Computed values

We ran DFT-LDA on antiparallel 2L PtSe2 at the AbC AcB → AbC BaC sliding midpoint (at -4% biaxial strain, sites lettered from the bottom, anions in capitals) (remark: not checked against measurements) and found that its energy measured from that of the AbC AcB stacking sequence is 28.35 meV per unit cell and its d_int (distance between the layers' facing atomic planes) is 2.976 Å. When bilayer HfSe2 in the antiparallel AbC CbA configuration (at +4% biaxial strain, sites lettered from the bottom, anions in capitals) is calculated with r²SCAN+rVV10 (remark: not checked against measurements), the energy measured from that of the AbC AcB stacking sequence is 70.47 meV per unit cell and the d_int (distance between the layers' facing atomic planes) is 3.769 Å. We ran DFT-LDA on bilayer HfS2 in the antiparallel AbC CbA configuration (at +2% biaxial strain, sites lettered from the bottom, anions in capitals) (remark: not checked against measurements) and found that its energy measured from that of the AbC AcB stacking sequence is 46.98 meV per unit cell and its d_int (distance between the layers' facing atomic planes) is 3.388 Å. When antiparallel 2L PtS2 at the AbC AcB → AbC BaC sliding midpoint (at +4% biaxial strain, sites lettered from the bottom, anions in capitals) is calculated with rev-vdW-DF2 (remark: not checked against measurements; sensitive to the choice of valence shells), the energy measured from that of the AbC AcB stacking sequence is 29.14 meV per unit cell and the d_int (distance between the layers' facing atomic planes) is 2.824 Å. When a vdW heterojunction of 1L PtSe2 on 1L ZrS2 with antiparallel AbC-BaC stacking order (sites lettered from the bottom, anions in capitals, strained to a common lattice) is calculated with rev-vdW-DF2 (remark: not checked against measurements; sensitive to the choice of valence shells), the energy measured from that of the AbC AcB stacking sequence is 16.62 meV per unit cell and the d_int (distance between the layers' facing atomic planes) is 3.029 Å. When antiparallel 2L SnS2 at the AbC AcB → AbC BaC sliding midpoint (at -4% biaxial strain, sites lettered from the bottom, anions in capitals) is calculated with DFT-LDA (remark: not checked against measurements), the energy measured from that of the AbC AcB stacking sequence is 16.04 meV per unit cell and the d_int (distance between the layers' facing atomic planes) is 3.020 Å. When an antiparallel bilayer of SnSe2 on HfSe2 in AbC CbA stacking (sites lettered from the bottom, anions in capitals, strained to a common lattice) is calculated with rev-vdW-DF2 (remark: not checked against measurements; sensitive to the choice of valence shells), the energy measured from that of the AbC AcB stacking sequence is 77.24 meV per unit cell and the d_int (distance between the layers' facing atomic planes) is 3.655 Å. When an antiparallel bilayer of SnS2 on HfS2 midway between AbC AcB and AbC BaC stacking (sites lettered from the bottom, anions in capitals, strained to a common lattice) is calculated with r²SCAN+rVV10 (remark: not checked against measurements), the energy measured from that of the AbC AcB stacking sequence is 18.26 meV per unit cell, the d_int (distance between the layers' facing atomic planes) is 3.186 Å and the out-of-plane potential difference (top minus bottom, in vacuum) is 8.2 mV. When antiparallel 2L SnSe2 at the AbC AcB → AbC BaC sliding midpoint (at -4% biaxial strain, sites lettered from the bottom, anions in capitals) is calculated with rev-vdW-DF2 (remark: not checked against measurements; sensitive to the choice of valence shells), the energy measured from that of the AbC AcB stacking sequence is 18.31 meV per unit cell and the d_int (distance between the layers' facing atomic planes) is 3.163 Å. We ran r²SCAN+rVV10 on an antiparallel bilayer of ZrSe2 with its upper layer shifted 5/12 of the cell's long diagonal from AbC CbA stacking (at +2% biaxial strain, sites lettered from the bottom, anions in capitals, AbC AcB is at 1/3) (remark: not checked against measurements) and found that its energy measured from that of the AbC AcB stacking sequence is 7.72 meV per unit cell, its d_int (distance between the layers' facing atomic planes) is 3.216 Å and its out-of-plane potential difference (top minus bottom, in vacuum) is 33.6 mV. When a vdW heterojunction of 1L PtSe2 on 1L HfS2 with antiparallel AbC-BaC stacking order (sites lettered from the bottom, anions in capitals, strained to a common lattice) is calculated with rev-vdW-DF2 (remark: not checked against measurements; sensitive to the choice of valence shells), the energy measured from that of the AbC AcB stacking sequence is 15.79 meV per unit cell and the d_int (distance between the layers' facing atomic planes) is 3.077 Å. When an antiparallel bilayer of HfS2 on ZrS2 in AbC CbA stacking (sites lettered from the bottom, anions in capitals, strained to a common lattice) is calculated with DFT-LDA (remark: not checked against measurements), the energy measured from that of the AbC AcB stacking sequence is 48.99 meV per unit cell, the d_int (distance between the layers' facing atomic planes) is 3.337 Å and the out-of-plane potential difference (top minus bottom, in vacuum) is 51.1 mV.